transition-state theory on r2SCAN+rVV10 run on (001)-oriented monoclinic HfO2 with an aminated surface of 3.8 NH2 bridges and 3.8 OH bridges per nm², reaction N-H* + MoO2Cl2 → N-MoO2Cl* + HCl at a full inhibitor layer of aniline (bound by aniline + NH2* → C6H6N* + NH3; 3.8 per nm²), less one molecule per cell,, 1.06 nm² cell, gas at 10 Pa (remark: not checked against measurements; an unconfirmed saddle; the slab has a lower form; with estimated vibrations) finished: activation energy of the reaction from the adsorbed state, from the local Arrhenius slope at 400 °C = 0.90 eV, log10 of the pre-exponential factor for the reaction from the adsorbed state in s⁻¹ at 400 °C = 13.2, log10 of the rate constant from the adsorbed state in s⁻¹ at 400 °C = 6.5, log10 of the reverse rate constant in s⁻¹ at 400 °C = 9.2, log10 of the reaction probability per surface collision at 400 °C = -0.6
transition-state theory on r2SCAN+rVV10 run on clean TiN(100) surface, MoO2Cl2 adsorbed on a full inhibitor layer of 1,2-ethanedithiol (bound by ethanedithiol → C2H5S2* + ½ H2; 3.4 per nm²), less one molecule per cell,, 1.78 nm² cell (remark: not checked against measurements; the reference layer relaxed to a lower form; with estimated vibrations) finished: activation energy of non-dissociative desorption at 400 °C (Arrhenius) = 3.29 eV, lg(A/s⁻¹) for desorption of the undissociated molecule, T = 400 °C = 19.1, lg(k_des/s⁻¹), molecular desorption, T = 250 °C = -12.7, lg(k_des/s⁻¹), molecular desorption, T = 400 °C = -5.6, lg(k_des/s⁻¹), molecular desorption, T = 550 °C = -1.1
transition-state theory on r2SCAN+rVV10 run on bare ruthenium(0001), reaction [C4H10Si]* + Ru(tmm)(CO)3 → [C4H10Si]Ru(tmm)(CO)2* + CO (Ru(tmm)(CO)3 = tricarbonyl(trimethylenemethane)ruthenium) at a full inhibitor layer of butylsilane (bound by SiH3(nBu) → SiC4H10* + H2; 6.3 per nm²), less one molecule per cell,, 1.57 nm² cell, gas at 10 Pa (remark: not checked against measurements; a structure isn't fully relaxed; from a constrained structure, not a true saddle; the final products' energy is unknown; the reference layer relaxed to a lower form; with estimated vibrations) finished: log10 of the net rate per site in s⁻¹ at 150 °C, ignoring competing reactions = -76.7, log10 of the net rate per site in s⁻¹ at 250 °C, ignoring competing reactions = -62.3, log10 of the net rate per site in s⁻¹ at 350 °C, ignoring competing reactions = -52.4
r2SCAN+rVV10 run on bare Cu(111), reaction Ru(EtCp)2 → C14H17Ru* + H* (by C-H scission; Ru(EtCp)2 = bis(ethylcyclopentadienyl)ruthenium) at a full inhibitor layer of isopropanol (bound by iPrOH → C3H7O* + ½ H2; 3.4 per nm²), less one molecule per cell,, 1.48 nm² cell (remark: the inhibitors move aside, over an unknown barrier) finished: TS bond length of the reacting C–H pair = 1.67 angstrom, TS bond length of the reacting H–Cu pair = 1.64 angstrom, TS bond length of the reacting C–Cu pair = 2.00 angstrom
rev-vdW-DF2//r2SCAN+rVV10 run on bare tungsten(110), HfCl4 adsorbed on a full inhibitor layer of benzenethiol (bound by PhSH → C6H5S* + ½ H2; 2.0 per nm²), less one molecule per cell,, 1.48 nm² cell (remark: not checked against measurements) finished: molecular adsorption energy (negative if bound) = -2.85 eV
transition-state theory on r2SCAN+rVV10 run on methylated a-SiO2 representing SiOCH, with surface densities of 2.8 nm⁻² for Si-CH3 and 1.4 nm⁻² for OH, reaction O-H* + Ru(tmm)(CO)3 → O-Ru(CO)3(tmm·H)* (Ru(tmm)(CO)3 = tricarbonyl(trimethylenemethane)ruthenium) at a full inhibitor layer of (3-aminopropyl)triethoxysilane (bound by APTES + H* → SiC7H18NO2* + C2H6O; 0.7 per nm²), 1.45 nm² cell, gas at 10 Pa (remark: not checked against measurements; one patch of a glass that a learned potential made; the product can fall back, so it assumes a further step that takes 1 s; the slab may have a lower form; with estimated vibrations) finished: log10 of the net rate per site in s⁻¹ at 150 °C, ignoring competing reactions = -13.7, log10 of the net rate per site in s⁻¹ at 250 °C, ignoring competing reactions = -13.7, log10 of the net rate per site in s⁻¹ at 350 °C, ignoring competing reactions = -13.7